First-principles data

| formula | symmetry | theory | remark | result |
|---|---|---|---|---|
| Ba3Al2O6 | I4/mmm | r2SCAN+rVV10 | with most of the surface rearranged | Wulff shape elongation 1; flatness of the equilibrium crystal shape 1.29; area-weighted mean surface energy from the Wulff construction 0.68 J/m2; ΔE_f (5 nm particle) -2.996 eV per atom; Wulff crystal sphericity 0.863 |
| Lu2Be2GeO7 | P-42_1m, no. 113 | r2SCAN meta-GGA | - | Wulff shape elongation 1.23; flatness of the equilibrium crystal shape 1; Wulff area fraction of the main facet family 57 %; area-weighted mean surface energy from the Wulff construction 1.333 J/m2; ΔE_f (5 nm particle) -2.966 eV per atom; Wulff crystal sphericity 0.89 |
| Cs3Bi2Br9 | P-3m1, no. 164 | r2SCAN+rVV10 | - | Wulff shape elongation 1; flatness of the equilibrium crystal shape 1.31; Wulff area fraction of the main facet family 46 %; area-weighted mean surface energy from the Wulff construction 0.17 J/m2; ΔE_f (5 nm particle) -1.369 eV per atom; Wulff crystal sphericity 0.88 |
| YMg2Pt | Cmcm, no. 63 | r2SCAN+rVV10 | - | Wulff shape elongation 1.06; flatness of the equilibrium crystal shape 1.019; Wulff area fraction of the main facet family 18 %; area-weighted mean surface energy from the Wulff construction 1.24 J/m2; ΔE_f (5 nm particle) -0.529 eV per atom; Wulff crystal sphericity 0.96 |
| Sc6Se5S | C2/m, no. 12 | r2SCAN meta-GGA | - | Wulff shape elongation 1.01; flatness of the equilibrium crystal shape 1.001; Wulff area fraction of the main facet family 67 %; area-weighted mean surface energy from the Wulff construction 0.60 J/m2; ΔE_f (5 nm particle) -1.771 eV per atom; Wulff crystal sphericity 0.81 |
| K4ZrSe4 | P4_2/nmc, no. 137 | r2SCAN+rVV10 | - | Wulff shape elongation 1.88; flatness of the equilibrium crystal shape 1; Wulff area fraction of the main facet family 73 %; area-weighted mean surface energy from the Wulff construction 0.26 J/m2; ΔE_f (5 nm particle) -1.422 eV per atom; Wulff crystal sphericity 0.83 |
| Ba3PtO4 | I4/mmm, no. 139 | r2SCAN+rVV10 | - | Wulff shape elongation 1; flatness of the equilibrium crystal shape 1.257; Wulff area fraction of the main facet family 42 %; area-weighted mean surface energy from the Wulff construction 1.02 J/m2; ΔE_f (5 nm particle) -2.206 eV per atom; Wulff crystal sphericity 0.95 |
| Nd4InSe3 | I4/mmm, no. 139 | r2SCAN meta-GGA | - | Wulff shape elongation 1.04; flatness of the equilibrium crystal shape 1; area-weighted mean surface energy from the Wulff construction 0.62 J/m2; ΔE_f (5 nm particle) -1.596 eV per atom; Wulff crystal sphericity 0.81; {001} Wulff area fraction 32.4 % |